Crystal  Space group  Functional  Calculated absorption edge offset above Eg [eV]  Direct-transition absorption onset at α = 10 × 10⁴ cm⁻¹ [eV]  Coefficient of direct absorption for 589 nm light [per μm]  η_max of an ideal 0.5 μm thick solar cell (direct transitions only) [%]
Rb3Y3HfSe8  R-3m, #166  r2SCAN+rVV10 shifted to the HSE06 gap  0.41  3.34  0.00  7.8